crystal	space group	system	theory	remark	result
Ti<sub>6</sub>GaBSb	P-6, #174	+1% uniaxial strain along [0001], other dimensions held	MACE-MPA-0 (machine-learned potential)	-	strain energy per atom 0.885 meV atom⁻¹; uniaxial stress (tension positive) 1.744 GPa
HfZrO<sub>4</sub>	Pmmn, #59	+1.6% biaxial strain in the (001) plane	DFT (LDA)	-	strain energy per atom 9.911 meV atom⁻¹; ⟨σ<sub>∥</sub>⟩ (tension positive) 9.533 GPa
Mg3ZnO4	Pm-3m	+2.4% shear strain between [001] and [110]	DFT (r2SCAN)	-	strain energy per atom 2.356 meV atom⁻¹; shear stress component 3.352 GPa
Mn<sub>3</sub>SnC	Pm-3m, #221	-2.4% biaxial strain in the (111) plane	DFT (PBEsol)	doubtful	strain energy per atom 18.64 meV atom⁻¹
MgZn3O4	Cm	+2.4% biaxial strain in the (100) plane	DFT (r2SCAN)	-	strain energy per atom 8.571 meV atom⁻¹; ⟨σ<sub>∥</sub>⟩ (tension positive) 4.671 GPa
wolframite-type ScTaO<sub>4</sub>	-	-4.5% biaxial strain in the (001) plane, other dimensions held	PET-MAD-S 1.6+D3(BJ) (machine-learned potential)	-	strain energy per atom 65.59 meV atom⁻¹; ⟨σ<sub>∥</sub>⟩ (tension positive) -21.94 GPa
RbGaO<sub>2</sub>	Fd-3m, #227	+2% biaxial strain in the (001) plane, other dimensions held	PET-OMat-S (machine-learned potential)	-	strain energy per atom 7.157 meV atom⁻¹; ⟨σ<sub>∥</sub>⟩ (tension positive) 2.925 GPa
hexagonal BN	-	+3% uniaxial strain along [1-100], other dimensions held	GFN1-xTB (tight binding)	-	strain energy per atom 20.62 meV atom⁻¹; uniaxial stress (tension positive) 23.32 GPa
CoPt<sub>3</sub>Ge<sub>4</sub>	Pm, #6	+2.25% biaxial strain in the (001) plane	SevenNet-l3i5 (machine-learned potential)	-	strain energy per atom 6.095 meV atom⁻¹; ⟨σ<sub>∥</sub>⟩ (tension positive) 2.628 GPa
Ti<sub>3</sub>SnSe<sub>8</sub>	-	two-dimensional (2D) nanosheet, +1% biaxial strain in its plane	GFN1-xTB (tight binding)	-	strain energy per atom 1.000 meV atom⁻¹; mean in-plane stress (σ<sub>xx</sub> + σ<sub>yy</sub>)/2 (negative in compression) 0.457 N/m
fcc Ni	-	+1.5% biaxial strain in the (111) plane	MACE-MPA-0 (machine-learned potential)	-	strain energy per atom 6.399 meV atom⁻¹; ⟨σ<sub>∥</sub>⟩ (tension positive) 6.041 GPa
In<sub>4</sub>AlAs<sub>5</sub>	I-4m2, #119	-2.4% uniaxial strain along [100]	optB88-vdW	-	strain energy per atom 3.812 meV atom⁻¹; uniaxial stress (tension positive) -1.807 GPa